BaSrZr2O6 (space group Fm-3m, cubic) ((111) biaxial strain, ε = +0.8%) was studied in HSE06@PBE, where its calculated smallest direct gap equals 5.031 eV. Within PET-OMat-S (machine-learned potential), TaNbRu2 (space group P4/mmm, tetragonal) is found to have an average volume per atom of 16.2 Å3/atom. Hf2RhGa (space group Pmmm, orthorhombic) was studied in PET-OMat-S (machine-learned potential), where its ΔH_f equals -0.59 eV/atom. Within GGA-PBE, Na3RbF4 (space group Imma) (Imma order with 50% unlike pairs) is found to have a conduction-band effective mass of 0.56 mₑ. Au3Se2 (space group P4mm, tetragonal) was studied in SCAN (remark: doubtful: it includes the strain energy of another functional's geometry), where its ΔH_f equals 0.24 eV/atom. AlB3N4 (space group Imm2, orthorhombic) (at a pressure of 1.5 GPa) was studied in PBE+D3 (remark: doubtful), where its conduction-band effective mass equals 0.86 mₑ. SnReS2Se2 (space group P3m1, trigonal) was studied in PBE+D3(BJ), where its DOS within ~0.2 eV of E_F equals 0.469 states/eV per atom. Within GGA-PBE, Mg2Zn3O5 (space group Cm, monoclinic) ((001) biaxial strain, ε = -0.5%) is found to have a conduction-band effective mass of 0.24 mₑ. Within GGA-PBEsol, RuCuAg (space group I4mm, tetragonal) is found to have a ρ_calc of 10.93 g/cm3, a mean NN distance of 2.614 angstrom, an a-axis length of 2.622 angstrom, a c of 12.05 angstrom and a ⟨d⟩ from the Ag site to its 8 NNs of 2.677 angstrom. V2Se3Te (space group P3m1, trigonal) (using the Ta2Se3Te cell parameters) was studied in GGA-PBE, where its total magnetic moment per atom equals 0.29 μB/atom. Within GGA-PBEsol, Cs2LiInI6 (space group P4/mmm, tetragonal) (at a pressure of 2 GPa) is found to have a DOS within ~0.2 eV of E_F of 0.182 states/eV per atom. TaWGeSi3 (space group Amm2, orthorhombic) was studied in r²SCAN, where its average volume per atom equals 14.4 Å3/atom. AgInBi (space group Imm2, orthorhombic) was studied in BLYP (remark: doubtful: it includes the strain energy of another functional's geometry), where its ΔH_f equals 0.27 eV/atom. Within GFN1-xTB (tight binding), SnSi3 (space group R3m, rhombohedral) ((0001) biaxial strain, ε = -0.75%) is found to have an average volume per atom of 24.1 Å3/atom. MgSc6HfO12 (space group C2, monoclinic) ((001) biaxial strain, ε = -1%) was studied in SevenNet-l3i5 (machine-learned potential), where its energy relative to the unstrained structure equals 1.466 meV atom⁻¹ and its direction-averaged in-plane stress σ_ip (positive for tension) equals -1.621 GPa. Within rev-vdW-DF2, Li2Mg3F8 (space group R-3m, rhombohedral) (using the Li2Mn3F8 cell parameters) is found to have a calculated band gap of 6.26 eV.